Calculated properties

According to r2SCAN, niobium-site aluminum in hexagonal NbSi2 (space group P6_222) (remark: not checked against measurements) has a solution energy of Al relative to bulk Al and bulk Nb of 3.32 eV.
At the HSE06 ΔSCF level, a Hf atom (bonded to 5 O at 1.89 to 2.17 Å; 3.2 Å from the defect's centre; 2.2 Å into the amorphous HfO2 from the interface) at an O vacancy with 2 La in place of 2 Hf beside it (charge +2; 1.5 Å into the amorphous HfO2 from the interface) in a stack of a-HfO2-coated a-In2O3 (remark: atoms' shifts narrowly missed their lab check; one small model of the interface; includes a wider rearrangement of the stack; the frozen core made Hf's shifts 21% too large in test molecules) shows a Hf 4f core-level shift with respect to the mean binding energy in the interior of a-HfO2 without the defect of 0.04 eV.
According to PBEsol ΔSCF on r2SCAN+rVV10 geometries, a Ga atom (in C2H6Ga; bonded to 2 C, and to 4 Ta of the surface) of the adsorbed product of the step GaMe3 → GaMe2* + Me* on bare Ta(110) (coverage 0.81 per nm²) (remark: not checked against measurements; the product may have lower forms) has a work-function-corrected Ga 2p3/2 core-level shift relative to Ga bonded to 3 C in gaseous GaMe3 (adsorbate-free surface Φ added) of -2.04 eV.
According to DLPNO-CCSD(T)/CBS//B3LYP-D4 plus ωB97M-V/SMD solvation, the cleavage of the Ga–As bond by aqueous OH⁻ in the Ga(OH)2(H2O)-AsH2 cluster model of GaAs (no additional explicit waters, 1 M etchant, hydrolysis path) (remark: this method missed its lab check; includes the metal's uptake of water; the metal may hold too few waters; with so few waters the separated reactants lie too high, so the etchant seems too reactive) has a G(TS1) − G(separated reactants) for Ga-O formation and Ga-As cleavage at 25 °C of 4.8 kJ/mol.
According to r2SCAN+rVV10, GaN:Zn,Zr (16.7 and 16.7 cat%, respectively), layered hexagonal structure with the layers fixed flat (pinned to the wurtzite polymorph's (0001) surface mesh, biaxial in-plane strain of +2%, cation disorder from a single Ga32Zn8Zr8N48 SQS) has a cell volume per cation of 23.26 Å3, a unit-cell c/a ratio of 1.452 and a mean in-plane stress (tensile positive) of -7.1 GPa.
At the r2SCAN level, an O atom (bonded to 2 In, 1 Ga and 1 Zn; 2.82 Å from the defect) at interstitial H (charge -1; as a hydroxyl; nearest metals Ga at 2.3 Å, Zn at 2.5 Å, In at 2.6 Å, In at 2.8 Å and Zn at 2.8 Å) in amorphous oxide with a metal composition of In:Ga:Zn = 3:1:2 (remark: not checked against measurements; a learned potential made the glass; it may ionize in a larger cell; metals trap two of the electrons, and in HSE06 such forms are almost never as stable as charge +1; without the cell's charged background, about 0.2 eV higher per unit of positive charge; with the core hole its sign may differ) shows an O 1s XPS binding energy shift (initial-state approximation) referenced to the mean of all O sites in the defect-free film of -0.04 eV and an initial-state oxygen 1s core-electron binding energy minus that of the same atom without the defect of 0.14 eV.
At the RPBE level, diffusion of the O interstitial or interstitialcy in bulk WC-type TaN (remark: not checked against measurements) shows a migration energy barrier of 3.76 eV.
At the PBEsol ΔSCF on r2SCAN geometries level, gallium-site beryllium paired with a hydrogen interstitial in wurtzite GaN (space group P6_3mc) (charge 0, atom: N with 1 Be at 1.70 Å and 3 Ga at 1.95 to 1.97 Å, 1.7 Å from the defect) (remark: such values missed their lab check) shows a N 1s binding energy shift with respect to the pristine bulk of -0.19 eV.
According to TASK on r2SCAN+rVV10 geometries, a shorted capacitor of tetragonal (P4mm) BaTiO3 (001) between Pt(001) electrodes (17 cation planes thick, ending in TiO2, fcc Pt strained to fit the film, abrupt single-domain model, with Hf in place of all the outermost cations at its top interface, polarized toward the top interface) (remark: not checked against measurements; carriers spilled into the film in r2SCAN+rVV10, so barriers and fields reflect a pinned band edge, not the interface in the reference capacitor) has an electron barrier shift ΔΦ_e at the upper interface (nonstoichiometric minus stoichiometric) of 1.12 eV.
According to ωB97X-D3(BJ), the gas-phase formation of GaI3 and C2H6 from Ga(C2H5)I2 and HI by protonolysis has an entropy change from separated reactants to the transition state on the singlet potential energy surface at 298 K and 1 bar of -154.0 J/(mol K) and a ZPE(TS) − ΣZPE(isolated reactants) for the singlet path of -0.2 kJ/mol.
According to HSE06 on r2SCAN+rVV10 geometries, polar orthorhombic (Pca21) HfO2 with La on 6.25% of the cation sites and compensating vacancies on 1.56% of the O sites ((111) film, -2% biaxial strain, Hf30La2O63 SQS cell, homogeneous polarization switching with polar and spacer layers interchanged) (remark: not checked against measurements) has a polarization switching barrier of 55.8 meV per formula unit.
At the PBE0-D3(BJ)/SMD//B3LYP-D4 level, the aqueous cleavage of the Si-Ge bond of SiH(GeH3)2-GeH3 (a cluster model of SiGe) by NH2O⁻ (3 further explicit waters, etchant at 1 mol/L, associative path) (remark: this method missed its lab check; ωB97M-V's barriers for Ge and SiGe are far above those from measured etch rates) shows a maximum Gibbs energy rise from the reactants or any minimum to a later transition state at 25 °C of 72.4 kJ/mol and a log10 of the pseudo-first-order Eyring rate constant per bond in s⁻¹ at 25 °C and 1 mol/L etchant of 0.1.
At the r2SCAN level, an O atom (bonded to 1 Ga and 3 Zn; 2.58 Å from the defect) at an O vacancy holding two H (charge 0; as two H on metals; the missing O was bonded to 4 Zn; nearest metals Zn at 2.0 Å, Zn at 2.1 Å, Zn at 2.4 Å, Zn at 2.8 Å and Zn at 2.9 Å) in Ga-Zn-O in the amorphous phase (Ga:Zn at. ratio 1:5) (remark: not checked against measurements; a learned potential made the glass; includes a lasting rearrangement of the glass; with the core hole its sign may differ) shows an O 1s XPS binding energy shift (initial-state approximation) referenced to the mean of all O sites in the defect-free film of 0.46 eV and an initial-state oxygen 1s core-electron binding energy minus that of the same atom without the defect of -0.18 eV.
According to binary-encounter-Bethe (BEB) theory on G0W0 levels//ωB97X-D3(BJ), gaseous Ru(dmpd)2 (name: bis(2,4-dimethylpentadienyl)ruthenium) (remark: not checked against measurements) has a total electron-impact ionization cross section at 50 eV of 44.7 Å², a total electron-impact ionization cross section at 70 eV of 46.6 Å², a total electron-impact ionization cross section at 100 eV of 44.9 Å², a total electron-impact ionization cross section at 200 eV of 35.1 Å², a total electron-impact ionization cross section at 500 eV of 20.4 Å² and a total electron-impact ionization cross section at 1000 eV of 12.3 Å².
At the PBEsol on r2SCAN geometries level, platinum diffusion via vacancies in hexagonal WC (space group P-6m2) (occupying the C lattice site, associated with a missing C atom) (remark: not checked against measurements; an upper bound; activation energies built on it missed their lab check) shows an E_m in the (001) plane of 3.95 eV, an upper bound on the 3D migration barrier of 5.03 eV and an energy of the highest solute–vacancy exchange transition state above the lowest-energy solute–vacancy pair of 1.79 eV.
According to PW6B95-D3(BJ)//ωB97X-D3(BJ), the product complex of the gas-phase ligand exchange Ga(C2H5)(CH3)2 + Zn(C2H5)2 → Ga(C2H5)2(CH3) + Zn(C2H5)(CH3) (singlet) (remark: not checked against measurements) has a ΔH(298 K) relative to separated reactants of -35.3 kJ/mol.
According to r2SCAN on HSE06 geometries, an oxygen divacancy in zircon (ZrSiO4) (charge +1, spin 1/2, about C2v symmetry, nucleus: Si with 4 O at 1.63 to 1.65 Å, 5.47 Å from the atom with the most spin, mean of 2 alike) has a site spin magnetisation (Voronoi-cell integration) of 0.003 electrons.
At the HSE06 level, an O vacancy with added NH near the interface of amorphous La2O3 on amorphous SiO2 (0.5 Å into the amorphous La2O3 from interface 1) (remark: one site in one model; one charge is only metastable; the glass itself may hold the carrier; this method missed its lab check) shows an E_t − E_v (0/-1), a-La2O3 of 4.96 eV.
According to r2SCAN, zirconium-site lithium in HfZrO4 (space group P2_1) (chemically ordered alloy) has a d_min(Li–O), q = +2 of 1.92 Å, a lithium displacement from the lattice site in the +2 charge state of 0.59 Å, a d_min(Li–O), q = +1 of 1.95 Å, a lithium displacement from the lattice site in the +1 charge state of 0.47 Å, a d_min(Li–O), q = -1 of 1.94 Å and a lithium displacement from the lattice site in the -1 charge state of 0.33 Å.
At the HSE06 on r2SCAN geometries level, a Zn atom (bonded to 4 O; 3.86 Å from the defect) at interstitial H (charge -1; as a hydroxyl; nearest metals Zn at 2.4 Å, Zn at 2.4 Å, Zn at 2.5 Å, Zn at 2.6 Å and Zn at 2.6 Å) in In-Zn-O in the amorphous phase (In:Zn at. ratio 1:5) (remark: such values missed their lab check; a learned potential made the glass; it may ionize in a larger cell; metals trap two of the electrons, and in HSE06 such forms are almost never as stable as charge +1; includes a lasting rearrangement of the glass) shows a C_Q(⁶⁷Zn) of -16.7 MHz.
According to HSE06-D3//r2SCAN+rVV10, B2H6 on the hydroxylated (111) surface of cubic bixbyite In2O3, 3.4 bridging OH nm⁻² (molecularly adsorbed at 0.56 per nm²) (remark: not checked against measurements; at best metastable, as a reacted form is lower in r2SCAN+rVV10) has an E_ad (negative values indicate attraction to the surface) of -0.50 eV.
At the r2SCAN+rVV10 on r2SCAN geometries level, an extra Y atom in organosilicate glass (SiCOH) with one methyl group to each Si (charge +2, Fermi level at mid-gap, mean over cells' lowest sites) (remark: not checked against measurements; the glass is a bond-switching model) shows a solution energy with respect to elemental bulk Y of 0.97 eV and a solution energy referenced to the isolated Y atom of -3.37 eV.
At the r2SCAN+rVV10 level, the band of the O-H stretch of weakly hydrogen-bonded OH bonded to Zr (one mode per cell) at the reacting site after the step O-HfCl3* + H2O → O-HfCl2(OH)* + HCl (earlier: HfCl4 binds at O-H and loses Cl as HCl) on hydroxylated monoclinic ZrO2(-111) (bridging OH density 4.5 nm⁻²) (1.3 nm² supercell) (remark: such values missed their lab check in r2SCAN+rVV10; the product may have lower forms; rough for a hydrogen-bonded group) shows an anharmonic wavenumber estimated from a Morse potential of 3566 cm^-1.
At the r2SCAN+rVV10 level, one Ar atom in vitreous La2Si2O7 (at one cell's bottleneck, in a ring of 3 La, 2 Si and 5 O atoms, centred 1.73 Å from the nearest atom of the undisturbed glass, closest contact Ar to La 2.68 Å) (remark: a learned potential made the glass; bonds of the glass change; one of the path's saddles is unconfirmed, so the barrier may be too low) shows a length of the jump through the saddle point of 2.2 Å, a greatest start-to-end displacement of an atom of the glass matrix in the activated hop of 1.1 Å, an E_TS − E(shallower site) for that single hop at coarser settings of 0.35 eV and a single-jump E_a from the more stable side (coarser settings) of 0.36 eV.
At the r2SCAN+rVV10 level, the band of the symmetric Mo-Cl stretch of Cl bonded to Mo (mixed with the Mo-S stretch of SH bonded to Mo; one mode per cell) at the reacting site after the step O-MoCl4* + H2S → O-MoCl3(SH)* + HCl (earlier: MoCl5 binds at O-H and loses Cl as HCl) on (101)-oriented alpha-cristobalite SiO2 with 4.9 Q3 Si-OH surface sites per nm² (1.6 nm² supercell) (remark: the product may have lower forms) shows an average length of the bonds undergoing the stretching vibration of 2.267 Å, a bond-projected interatomic force constant in Cartesian coordinates of 12.9 eV/Å² and a contribution of the assigned motion to the band of 62 %.
At the r2SCAN on r2SCAN+rVV10 geometries level, reacted RuO4 (inserted into a surface Si-Si bond) on Si(100)-p(2×2) (clean, buckled dimers) (adsorbate coverage of 0.85 per nm²) (remark: other products may be lower) shows a vacuum-level shift upon adsorption (vs. the adsorbate-free surface) of 0.79 eV.
At the DD-r2SCAN level, interstitial H in cubic Y2O3 (space group Ia-3) (net spin 0 μB at charge +1 and 1 μB at charge 0) (remark: one charge is never the lowest (negative U); from an extrapolated curve; such values missed their lab check) shows a lattice relaxation energy in charge state 0, starting from the relaxed structure of charge state +1 of 1.28 eV and a S_HR in charge state 0, from the geometry of charge state +1 of 33.
At the rev-vdW-DF2 level, decomposition of Mo(PF3)6* to Mo(PF3)5* + PF3* on t-MoSi2(112) with Si termination and a precoverage of 3.6 CH3/nm² (1.65 nm² surface supercell) (remark: this method missed its lab check on clean surfaces' barriers; the barrier may be too high, as the path starts above the reactants' lowest state; only an estimate, as no saddle converged) shows a forward barrier E_a,fwd, referenced to the adsorbed reactant of 1.80 eV, an E_a,app (from the gas-phase reactant) of 1.26 eV and a transition-state energy relative to that on the clean surface, both referenced to the gas phase of 0.43 eV.
According to PBEsol, a 5-atom Re cluster on monolayer MoTe2 (lowest form found, unreacted with the surface) (remark: the same calculation in r2SCAN+rVV10 missed its lab check; rests on an intact structure that is metastable against reacting with the surface) has an energy per atom above the bulk-metal reference of 3.49 eV, an E_bind per atom, free-atom reference (positive = stable) of 5.30 eV and an energy required to break up into separate 3- and 2-atom clusters on the surface of 5.87 eV.
At the r2SCAN level, an ordered alloy with Ge substituting for 1 of 8 Ga atoms in GaAs (space group F-43m) (neutral Ga7GeAs8 supercell, space group F-43m, (111)[11-2] shear, all other stress components relaxed) shows a true shear stress at a shear strain of 1.4% of 0.36 GPa, a true shear stress at a shear strain of 3.5% of 0.83 GPa, a true shear stress at a shear strain of 7% of 1.47 GPa, a true shear stress at a shear strain of 10.5% of 2.08 GPa, a true shear stress at a shear strain of 14% of 2.70 GPa and a true shear stress at a shear strain of 17.5% of 3.32 GPa.
According to r2SCAN + T-matrix and Boltzmann transport, silicon-site niobium in 4H-SiC (4H, Si(k) site, neutral charge state, 1 unpaired electron, defect concentration 1 × 10²⁰ cm⁻³) (remark: this method missed its lab check; leaves out scattering by the defect's spin or reorientation; rough, as its electronic state depends on the k-points; the force constants are rough) has a mean inverse phonon lifetime at 2 THz from the defect mass difference alone of 0.46 ns⁻¹, a mean inverse phonon lifetime at 3 THz from the defect mass difference alone of 3.1 ns⁻¹, a mean inverse phonon lifetime at 4 THz from the defect mass difference alone of 16 ns⁻¹, a mean inverse phonon lifetime at 6 THz from the defect mass difference alone of 300 ns⁻¹, a mean inverse phonon lifetime at 8 THz from the defect mass difference alone of 95 ns⁻¹ and a mean inverse phonon lifetime at 12 THz from the defect mass difference alone of 59 ns⁻¹.
According to DD-PBE0 on HSE06 geometries, aluminum-site calcium in sapphire (Al2O3) (charge +1, spin 1, about C1 symmetry, nucleus: Ca with 6 O at 2.08 to 2.29 Å, part of the defect, 4.08 Å from the atom with the most spin) (remark: the isotropic part lacks core polarization) has an isotropic hyperfine coupling constant a_iso of ⁴³Ca of -12.4 MHz and an anisotropic ⁴³Ca hyperfine constant b (A∥ = a + 2b) of 1.68 MHz.